At the HSE12 level, Cs2HAuBr6 (space group I4/mmm, no. 139) shows a theoretical band gap Eg of 2.6 eV.
At the r2SCAN+D3(BJ) level, 3R-Lu2CCl2 (P = 2 GPa) shows a directional harmonic mean hole mass ⟨1/mh*⟩⁻¹ of 0.930 mₑ.
According to AK13, Mg4SSe2Te (space group R3m) has an electron band mass of 0.35 mₑ.
At the PBEsol level, SrNiGe2 (space group Cmcm) (-1.2% biaxial strain in the (010) plane) shows a mean density of states in a window of roughly ±0.2 eV centred on EF of 0.497 states/eV per atom, an E_strained − E_unstrained of 1.985 meV/atom and an avg. in-plane stress (+ = tension) of -1.379 GPa.
According to MN12-SX, BaLaO6I (space group P312) has a theoretical band gap Eg of 3.7 eV.
According to PET-OMAD-S+D3(BJ) (machine-learned potential), Be2Zn3Se3Te2 (space group Cm, no. 8) has a G_VRH of 32.27 GPa, a VRH Young's modulus of 83.09 GPa, a Poisson's ratio νH in the Hill approximation of 0.287, a polycrystalline P-wave velocity of 4.436 km s⁻¹, a polycrystalline transverse sound velocity of 2.423 km s⁻¹ and an elastic-constant Debye temperature TD of 290.0 K.
At the PET-OMat-S (machine-learned potential) level, Zr2WTi2C5 (space group R3m) (remark: without LO-TO splitting) shows a highest optical phonon frequency at Γ of 683 cm^-1.
According to PET-OMAD-S (machine-learned potential), NaLiScSbS4 (space group P2/m) has a formation enthalpy of -1.3 eV/atom.
According to SOGGA, Cu2Si2PBi3 (space group C2, no. 5) (remark: doubtful: it includes the strain energy of another functional's geometry) has a formation enthalpy of 0.2 eV/atom.
According to TM, Ti (space group R-3m) (+1.6% uniaxial strain along [1-100]) has a mean density of states in a window of roughly ±0.2 eV centred on EF of 1.213 states/eV per atom and a Fermi-surface average of vF of 2.761 10⁵ m/s.
According to HSE06, SnGeSi7C3 (space group Cm, no. 8) (under biaxial strain of -4.5% in the (001) plane) has a theoretical band gap Eg of 0.0 eV.
At the LDA level, Au3TeSe3Br (space group R3m, no. 160) shows a theoretical lowest direct bandgap of 0.698 eV.
According to EAM (force field), FePtNi4 (space group Cmmm, no. 65) (under biaxial strain of +3% in the (100) plane) has a mean atomic volume of 11 Å³/atom.
According to PBEsol, AgCu2AsSO3 (space group Cm, no. 8) has a formation enthalpy of -0.6 eV/atom.
At the DSH level, BaSrBi4O12 (space group C2/m) (+1.6% biaxial strain in the (001) plane, other dimensions held) shows a theoretical band gap Eg of 3.6 eV.
According to PBEsol, MnBi2S4 (space group C2/m, no. 12) (collinear AFM, moments changing sign from one (001) plane to the next) has a max. atomic spin moment ms of 4.096 Bohr magnetons and a ΔE vs. FM start of -13.23 meV per Mn atom.